* amorphous indium-gallium oxide (2:1 In:Ga), In atom (bonded to 5 O at 2.01 to 2.63 Å), pristine structure from quench run 8: r2SCAN with semicore states (remark: such values missed their lab check, which had only other elements; a learned potential made the glass) indium-115 quadrupolar coupling C_Q -366 MHz
* amorphous indium-zinc oxide (5:1 In:Zn), In atom (bonded to 6 O at 2.11 to 2.28 Å), pristine structure from quench run 6: r2SCAN with semicore states (remark: such values missed their lab check, which had only other elements; a learned potential made the glass) indium-115 quadrupolar coupling C_Q 206 MHz